DFT results

Task: estimate the DFT (r2SCAN) result for HgY in #221.
Answer: computed energy gap 0.00 eV

Q: What does HSE06@PBE give for IKO$_3$ in #1?
A: The computed energy gap is 4.01 eV.
In the lab, it shows an optical gap of 4.02 eV (single crystal, 298 K, optical absorption edge).

Q: What does DFT (LDA) give for AlGeO$_6$Si in #3 (-0.8% (001) biaxial strain)?
A: The computed energy gap is 0.00 eV.

Q: What does hybrid DFT (HSE06) give for Ga$_2$Se$_3$TeTl$_2$ in #156?
A: The computed energy gap is 0.18 eV.

Task: estimate the DFT (PBEsol) result for layered hexagonal NSc.
Answer: computed energy gap 0.36 eV
When NSc (Fm-3m) is measured, the band gap is 0.9 eV.

Task: estimate the DFT (r2SCAN) result for C$_2$MoSe$_2$Te in #10.
Answer: computed energy gap 0.00 eV

Q: What does GFN1-xTB (tight binding) give for WMo3S8 in P-6m2 (remark: doubtful: it relaxed to a cell whose proportions differ from the given one's by over 8%)?
A: The computed energy gap is 0.68 eV.

Task: estimate the PBE0@PBE result for MgO$_6$Zn$_5$ in #115 (uniaxial strain ∥ [100]: +1.5%, transverse dimensions constant).
Answer: computed energy gap 3.33 eV

Task: estimate the DFT (PBEsol) result for HfZrMo4N6 in P312 (+1% biaxial strain in the (0001) plane, other dimensions held).
Answer: computed energy gap 0.00 eV

Q: What does DFT (PBE) give for Al$_6$TaTi in #65 (+3% (010) biaxial strain)?
A: The computed energy gap is 0.00 eV.

Q: What does revPBE+D3(BJ) give for GeO$_4$Si in #109 (uniaxial strain ε = -1% along [110])?
A: The computed energy gap is 2.98 eV.

Q: What does DFT (r2SCAN) give for YScInN3 in Imm2?
A: The computed energy gap is 1.61 eV.

Q: What does DFT (PBEsol) give for PbGeSe2 in P4/mmm?
A: The computed energy gap is 0.00 eV.

Q: What does DFT (PBEsol) give for PdPtSbSn in #156 (constrained to the PdPtSbBi lattice)?
A: The computed energy gap is 0.00 eV.

Q: What does DFT (LDA) give for Hf$_2$N$_6$VZr$_3$ in #156?
A: The computed energy gap is 0.00 eV.

Q: What does SCAN give for β-MnO$_2$ in #136?
A: The computed energy gap is 0.49 eV.
When it is measured, the band gap is 0.26 eV (β).

Q: What does DFT (PBEsol) give for Ge$_3$N$_8$Zr$_3$ in #146 (constrained to the Zr$_3$Si$_3$N$_8$ lattice)?
A: The computed energy gap is 2.30 eV.

Task: estimate the HSE06@PBE result for Cs3SbAsBr9 in P3m1 (on the lattice of Cs3SbAsI9).
Answer: computed energy gap 3.01 eV

Task: estimate the GW (G₀W₀@PBE) result for B1 ClLi (+1.6% (110) biaxial strain).
Answer: computed energy gap 8.97 eV
Experimentally, unstrained ClLi (rock salt, Fm-3m) has a band gap of 9.4 eV (mostly low-temperature values).

Task: estimate the PW91 result for PdAu in R-3m (-0.5% biaxial strain in the (0001) plane).
Answer: computed energy gap 0.00 eV

Task: estimate the DFT (PBEsol) result for In$_6$O$_{12}$W in #148 (+4.5% (0001) biaxial strain, out-of-plane dimension fixed).
Answer: computed energy gap 1.34 eV

Q: What does revPBE give for α-quartz O$_2$Si in #152 (-1.2% (0001) biaxial strain)?
A: The computed energy gap is 6.04 eV.
As measured, unstrained O2Si (quartz, P3121) has a band gap of 9.0 eV (approximate).

Q: What does HSE06@PBE give for hexagonal MoTe$_2$?
A: The computed energy gap is 1.09 eV.
When MoTe2 (P63/mmc) is measured, the band gap is 1.0 eV (indirect, bulk).

Task: estimate the DFT (r2SCAN) result for LiNaS$_4$Y$_2$ in #8.
Answer: computed energy gap 2.15 eV